Calculated properties

LAK on r²SCAN geometries gives a Zn atom (bonded to 4 O at 1.93 to 2.09 Å) in amorphous Ga-Zn oxide (Ga:Zn = 1:5) (defect-free, quenched sample 7) (remark: such values missed their lab check; a learned potential made the glass) a quadrupole coupling C_Q of ⁶⁷Zn of -18.4 MHz.